PBE+D3(BJ) predicts that Al1 In1 Te3 in Cm has a density of states within about 0.2 eV of the Fermi energy of 0.279 states/eV per atom.